r2SCAN+rVV10 predicts that BaCuBr5 in C2/c has a distance to the next valence band of 0.20 eV.
DFT-r2SCAN gives VRhIr2 in Cmcm a resistivity times mean free path along worst axis of 13.9 ×10⁻¹⁶ Ω m².
r2SCAN+rVV10 gives C6H2O2N2Cl2 in P-1 an elastic constant (C24) of -0.3 GPa, an elastic constant (C25) of 0.5 GPa, an elastic constant (C26) of 6.0 GPa, an elastic constant (C34) of 6.3 GPa, an elastic constant (C35) of -4.9 GPa and an elastic constant (C36) of 1.5 GPa.
DFT-r2SCAN gives La2Pd4BiAs3 in P-4m2 a states at the Fermi level per eV per atom of its element (La 5d) of 0.61, a states at the Fermi level per eV per atom of its element (La 4f) of 0.13, a states at the Fermi level per eV per atom of its element (Pd 4d) of 0.41, a states at the Fermi level per eV per atom of its element (Bi 6s) of 0.064, a states at the Fermi level per eV per atom of its element (Bi 6p) of 0.51 and a states at the Fermi level per eV per atom of its element (As 4s) of 0.048.